Computed values

SrB4S7 (Pmn21, No. 31) / HSE06 / E_form: -0.80 eV atom⁻¹
Fe5ZrSi3(10-10) surface (P63/m, No. 176) / r²SCAN / E_surf: 1.99 J/m^2
NiSnSb2 (P-1) / r²SCAN / calculated density: 7.33 g/cm3 / signed distance to the hull of all other phases (positive above): 4 meV per atom / cohesive energy (E_coh): 3.37 eV atom⁻¹ / N(EF): 0.24 per eV per atom
pyrite-type PdN2 (Pa-3) / r²SCAN / calculated electronic band gap: 0.00 eV
InNbHfC(0001) surface (P-3m1, No. 164) / r²SCAN / E_surf: 1.96 J/m^2
CaNaCl3(01-12) surface (R-3, No. 148) / r2SCAN+rVV10 / E_surf: 0.34 J/m^2
Ti3MgN4 (Cmmm, No. 65) / r²SCAN / calculated density: 4.87 g/cm3 / signed distance to the hull of all other phases (positive above): -2 meV per atom / cohesive energy (E_coh): 6.13 eV atom⁻¹ / N(EF): 0.31 per eV per atom
rubidium periodate (RbIO4) (I41/a, No. 88) / r²SCAN / shear modulus μ: 11 GPa / Young's modulus: 28 GPa
La3BeCrS7 (P63) / r²SCAN / calculated density: 4.34 g/cm3 / signed distance to the hull of all other phases (positive above): 25 meV per atom / cohesive energy (E_coh): 5.29 eV atom⁻¹
tetragonal TlInSe2 (I4/mcm), (110) surface / r2SCAN+rVV10 / E_surf: 0.31 J/m^2
Ni3Ag3TeO8 (C2/m, No. 12) / r²SCAN / average volume per atom: 12.0 Å³/atom
Zr2MnFe3 (P63/mmc), (10-10) surface / r²SCAN / workfunction: 3.68 eV